Formula, System, Functional, Orientationally averaged effective hole mass (harmonic average) [m_0], Mixing enthalpy ΔH_mix with respect to Hf₃ZrS₈ and Hf₃ZrSe₈ in the same 2D structure [meV per atom]
Hf₃ZrSeS₇, two-dimensional (2D) nanosheet, DFT (r2SCAN), 0.263, 1.293